Calculated properties

ordered Sc₀.₅Ga₀.₅N (P3m1) ((112̄0) biaxial strain, ε∥ = +2%, ε⊥ = 0) was studied in PBE (remark: without LO-TO splitting), where its highest Γ-point phonon frequency equals 576 cm-1.
Within MACE-MPA-0 (machine-learned potential), HfNbO₄ (P4̄m2) (remark: without LO-TO splitting) is found to have a highest Γ-point phonon frequency of 603 cm-1.